Calculated properties

CaxMg1−xO (x = 0.369) (space group No. 225), statistically disordered mixed crystal by r2SCAN meta-GGA → volume 11.0 Å³/atom